Sn2CGe in P-4m2 by PET-OMat-S (machine-learned potential) => bulk elastic modulus 67 GPa
Sc2ZrZn in P4/mmm by DFT-PBEsol => bulk elastic modulus 78 GPa
Ir4NiAu in P4/mmm by DFT-HSE06 => bulk elastic modulus 290 GPa
Sr2ZnO2Cl2 in C2/m by DFT-PBEsol => bulk elastic modulus 48 GPa
TaTiHf3NbSi4 in Pm by DFT-PBEsol => bulk elastic modulus 173 GPa
TaWNbRu in F-43m by DFT (LDA) => bulk elastic modulus 275 GPa
In6Al2O in Fm-3m by DFT-HSE06 => bulk elastic modulus 44 GPa
Pb2FeO2F2 in I4/mmm by DFT-PBEsol => bulk elastic modulus 94 GPa
Sr4ZnAu in P4/mmm by MACE-MPA-0 (machine-learned potential) => bulk elastic modulus 20 GPa
W5Ti3 in Pm by EAM (force field) => bulk elastic modulus 206 GPa
AlNO4 in I-4 by DFT-r2SCAN => bulk elastic modulus 57 GPa
TiNbC2 in R3m by SevenNet-0 (machine-learned potential) => bulk elastic modulus 262 GPa
In5NAs4 in R3m by PET-OMAD-S (machine-learned potential) => bulk elastic modulus 60 GPa
CsRbCa2P2 in P4mm by DFT-PBEsol => bulk elastic modulus 25 GPa
MgHgTe2 in C2/m by DFT-PBEsol => bulk elastic modulus 22 GPa
Zn2Hg2SSe3 in P3m1 by Stillinger-Weber (force field) => bulk elastic modulus 64 GPa